DFT results

rhombohedral GeSc2Zn16 in R3m / DFT-r2SCAN / shear modulus 57.6 GPa / Young's modulus 144 GPa / Poisson ratio 0.25 / density 6.98 g/cm³ / hydrostatic bulk modulus 94.9 GPa / universal anisotropy index 0.09